r2SCAN-D4//ωB97X-D3(BJ) run on the gas-phase ion-pair formation e⁻ + Al(OMe)2 → Al(OMe)⁺ + OCH3⁻ + e⁻ (remark: not checked against measurements) finished: thermochemical threshold energy at 0 K = 9.90 eV
CCSD(T)//ωB97X-D3(BJ) run on gas-phase ion-pair formation e⁻ + Si(vinyl)2 → Si(vinyl)⁺ + C2H3⁻ + e⁻ (remark: not checked against measurements) finished: thermochemical threshold energy at 0 K = 9.77 eV
PBE0-D3(BJ)//ωB97X-D3(BJ) run on gas-phase electron-impact dissociative ionization e + FeCl3 → FeCl2⁺ + Cl + 2e (remark: not checked against measurements) finished: thermochemical threshold energy at 0 K = 12.45 eV
r2SCAN-D4//ωB97X-D3(BJ) run on gas-phase dissociative electron attachment e⁻ + SiMe2(OSiH3) → SiMe2 + SiH3O⁻ (remark: not checked against measurements) finished: thermochemical threshold energy at 0 K = 1.58 eV
B2GP-PLYP-D3(BJ)//ωB97X-D3(BJ) run on the gas-phase dissociative ionization e⁻ + RhCp(CO)(py) → RhCp(py)⁺ (rearranged) + CO + 2 e⁻, py: pyridine (remark: not checked against measurements) finished: thermochemical threshold energy at 0 K = 7.94 eV
ωB97M-V//ωB97X-D3(BJ) run on gas-phase ion-pair formation e⁻ + HfF2(NMe2) → HfF(NMe2)⁺ + F⁻ + e⁻ (remark: not checked against measurements) finished: thermochemical threshold energy at 0 K = 9.94 eV
PBE0-D3(BJ)//ωB97X-D3(BJ) run on the gas-phase dissociative ionization e⁻ + InI2 → InI + I⁺ + 2 e⁻ (remark: not checked against measurements) finished: thermochemical threshold energy at 0 K = 11.48 eV
B2GP-PLYP-D3(BJ)//ωB97X-D3(BJ) run on gas-phase electron-impact dissociative ionization e + MoO2ClBr → MoOClBr⁺ + O + 2e (remark: not checked against measurements) finished: thermochemical threshold energy at 0 K = 15.27 eV
r2SCAN-D4//ωB97X-D3(BJ) run on reaction ZrCl4(CO)(g) + e⁻ → ZrCl4(g) + CO⁺(g) + 2e⁻ (remark: not checked against measurements) finished: thermochemical threshold energy at 0 K = 14.11 eV
ωB97M-V//ωB97X-D3(BJ) run on gas-phase dissociative electron attachment e⁻ + dmbd → CH3C(CH2)CCH2⁻ + CH3, parent molecule: 2,3-dimethyl-1,3-butadiene (remark: not checked against measurements) finished: thermochemical threshold energy at 0 K = 3.06 eV
PBE0-D3(BJ)//ωB97X-D3(BJ) run on the gas-phase dissociative electron attachment e⁻ + TiEtCl3 → TiEtCl2 + Cl⁻ (remark: not checked against measurements) finished: thermochemical threshold energy at 0 K = 0.66 eV
CCSD(T)//ωB97X-D3(BJ) run on Lu⁺ production in the gas phase through e⁻ + LuCl → Lu⁺ + Cl + 2e⁻ (remark: not checked against measurements) finished: thermochemical threshold energy at 0 K = 10.86 eV
CCSD(T)//ωB97X-D3(BJ) run on dissociative electron ionisation of isolated Al(NH2) (products: Al⁺, NH2, 2 e⁻) (remark: not checked against measurements) finished: thermochemical threshold energy at 0 K = 10.33 eV
r2SCAN-D4//ωB97X-D3(BJ) run on gas-phase ion-pair formation e⁻ + PCl2(NHMe) → PCl2⁻ + NHMe⁺ (rearranged) + e⁻ (remark: not checked against measurements) finished: thermochemical threshold energy at 0 K = 7.80 eV
ωB97M-V//ωB97X-D3(BJ) run on the gas-phase dissociative electron attachment e⁻ + FeCpEt(CO) → FeCp(CO)⁻ + C2H5 (remark: not checked against measurements; a ground state's spin is unsure; spin-contaminated) finished: thermochemical threshold energy at 0 K = 1.15 eV
PBE0-D3(BJ)//ωB97X-D3(BJ) run on the gas-phase dissociative ionization e⁻ + Zn(SH)2 → Zn(SH) + SH⁺ + 2 e⁻ (remark: not checked against measurements) finished: thermochemical threshold energy at 0 K = 13.87 eV